Simulation summary

the elementary step CH3OH* → CH3O* + H* on Mo(110) precovered with 2.3 cyclopentadienyl groups per nm² (slab area 1.75 × 10⁻¹⁴ cm² per cell) was studied in harmonic transition-state theory on RPBE//rev-vdW-DF2 (remark: the barrier may be too high, as the path starts above the reactants' lowest state; any barrier to entering the layer is left out), where its log10 γ (reaction probability per gas-phase collision with the surface, no blocking by the layer, 300 °C) equals -7.5.